Simulation summary

When Mn2IrS4 [P4122] is calculated with r2SCAN, the mean phonon frequency is 229 cm-1, the Debye temperature of the mean phonon frequency is 438 K, the widest phonon gap is 6 cm-1, the zero point energy is 42.5 meV/atom and the isochoric specific heat at 298 K is 0.362 J/(g K).

We ran r2SCAN on cubic V3Sn [Pm-3n, #223] (remark: may be too low, without LO-TO splitting) and found that its highest phonon frequency is 267 cm-1.

When trigonal Ag3Mg2SbO6 [P3112, #151] is calculated with r2SCAN (remark: signs depend on the cell's orientation), the Pockels coefficient (r22) is 0.00 pm/V and the Pockels coefficient (r41) is 0.00 pm/V.

We ran r2SCAN on orthorhombic CaZn2 [Imma, #74] (remark: without LO-TO splitting) and found that its highest zone-center phonon frequency is 199 cm-1.

When orthorhombic tin tetraborate [Pmn21, #31] is calculated with r2SCAN, the largest Pockels coefficient is 7.30 pm/V, the largest n3r is 52.2 pm/V and the largest n3r over the permittivity along the field is 2.76 pm/V.

We ran r2SCAN+U and HSE06 on rhombohedral Cs2TlVF6 [R-3m, #166] and found that its strongest infrared line is 463 cm-1, its strongest infrared line's intensity is 1663 km/mol, its total infrared intensity is 3095 km/mol and its highest polar longitudinal frequency is 551 cm-1.

When monoclinic Y(SeO4)F [C2/m, #12] is calculated with r2SCAN (remark: without LO-TO splitting), the highest zone-center phonon frequency is 959 cm-1.

We ran r2SCAN on orthorhombic Sr3Al2N4 [Pnna, #52] and found that its highest polar longitudinal frequency is 758 cm-1.